Computed values

aqueous In(OH)2(H2O)-AsH2 + HF reaction (In–As cleavage, InAs cluster model), 1 further explicit water, 1 mol/L etchant, metal-first pathway (the new group binds the metal first)
functional: B3LYP-D4/C-PCM
remark: this method missed its lab check; the metal has fewer neighbors than in many solids, so may react far more easily than its film; the metal may hold too few waters; ωB97M-V's barriers on metals are below measured ones
ΔG at 25 °C from the lower to the upper of the two points defining the ωB97M-V barrier: 97.8 kJ mol⁻¹